## NiVGe (No. 11), (110) facet, 11.3 Å film
PET-OMat-S (machine-learned potential) results
specific surface energy: 1.86 J/m^2